{"compound": "PdIn", "space_group": "C2/m", "system": "Pb substituting for In (next to 5 In and 6 Pd), 1 in 15", "method": "LDA", "density of states within about 0.4 eV of the Fermi level [states/eV per atom]": 0.376}
{"compound": "CdCoC2O6", "space_group": "R-3", "system": "neutral v_{O}, 40-atom supercell, referenced to the pure elements", "method": "r2SCAN", "defect formation energy [eV]": 4.62}